DFT-PBEsol run on TaW2N3 in R32, neutral V_N, 24-atom supercell, elemental reference states finished: E_f = 1.3 eV